With OFR2, we obtain for an Ir atom occupying a Si lattice site in tantalum disilicide (TaSi₂) in P3₁12 (site fraction 1/18) a density of states N(E) averaged over approximately E_F ± 0.4 eV of 0.357 states/eV per atom.
With HSE06, we obtain for Sr2MgAg4Ga3 in P-4m2 a density of states N(E) averaged over approximately E_F ± 0.4 eV of 0.431 states/eV per atom.
With HSE06, we obtain for a neutral Nb vacancy defect (site 2 of 4) in Nb₂CN in P3m1 (32-atom supercell) a density of states N(E) averaged over approximately E_F ± 0.4 eV of 0.265 states/eV per atom.
With vdW-DF-C09, we obtain for Ba6Bi3O2 in I4/mmm a density of states N(E) averaged over approximately E_F ± 0.4 eV of 0.658 states/eV per atom.
Calculations on Co2Pt in P-3m1 with LDA yield a density of states N(E) averaged over approximately E_F ± 0.4 eV of 1.028 states/eV per atom, a DOS spin polarization near E_F of -50.88 % and a maximum spin magnetic moment on a single atom of 1.738 μ_B.
Calculations on a neutral Ru interstitial in LaRuRhAs₂ in I4̄m2 (25-atom supercell) with r2SCAN yield a density of states N(E) averaged over approximately E_F ± 0.4 eV of 0.507 states/eV per atom.
Calculations on ScFeSi in P4/nmm with TPSS yield a density of states N(E) averaged over approximately E_F ± 0.4 eV of 0.745 states/eV per atom.
With optPBE-vdW, we obtain for an Al atom occupying a Si lattice site (site 4 of 5) in Sn₅Ge₂Si₅ in Pm (Al doping level: 10%) a density of states N(E) averaged over approximately E_F ± 0.4 eV of 0.165 states/eV per atom.